DFT results

Ga3Al2SbN3As3(10-10) slab (space group P31m), 15.4 Å thick film / LDA / IP 4.65 eV
Hg2SeTe(110) slab (space group Pmn21), 12.0 Å thick film / mBEEF (remark: doubtful: the cells may differ in a second way, such as a distortion that only some of them made, so their differences needn't come from the stated change) / IP 5.81 eV
Cs3ClBr2(10-10) slab (space group P-3m1), 17.4 Å thick film / LDA / IP 4.92 eV
K5H3F2 (space group C2/m), (010) surface, 3.8 Å film / PBEsol / IP 3.40 eV
Na4GaI5(100) slab (space group C2/m), 19.7 Å thick film / HSE06 / IP 5.56 eV
In5NP3As(010) slab (space group Cm), 6.1 Å thick film / HSE06 / IP 5.57 eV
PbS (space group P21/m), (010) surface, 4.0 Å film / PBEsol / IP 4.78 eV [experiment: PbS (Fm-3m): ionisation energy 5 eV (photoemission threshold)]
InAlS3 (space group Cmc21), 2D form, layer number N = 1 / HISS / IP 8.00 eV
In2GaP2As(100) slab (space group I-4m2), 6.1 Å thick film / HSE06 / IP 5.39 eV
Pd3V2S8 (space group P-3m1), sheet, 3 layers / r²SCAN+D3(BJ) / IP 6.81 eV
Hg2ZnTe3 (space group P3m1), (11-20) surface, 9.0 Å film / r2SCAN / IP 5.25 eV
Bi2Sb2S3Te3 (space group P2/m), 2D form, layer number N = 1 / r²SCAN+D4 / IP 5.21 eV
La4N2O3(010) slab (space group C2/m), 5.5 Å thick film / HSE06 / IP 3.40 eV
GaTe (space group R-3m), sheet, 2 layers / r²SCAN+D3(BJ) / IP 5.06 eV [experiment: GaTe (C2/m): ionisation energy 4.95 eV]
Rb2AuCuTe2, (100) slab, roughly 8 angstroms thick, using the ordered phase's crystallographic axes, outermost rubidium atoms replaced by cesium / PBEsol+SOC / IP 3.03 eV
NaGeP (space group P63mc), (10-10) surface, 12.5 Å film / BEEF-vdW / IP 3.99 eV